DFT results

With GFN1-xTB (tight binding), we obtain for ordered Sn<sub>0.25</sub>Ge<sub>0.5</sub>Si<sub>0.25</sub> (space group Cm, #8) (Cm ordering, 50% unlike pairs) a total energy with respect to the Cm configuration with 62% unlike-atom pairs of 26.92 meV/atom.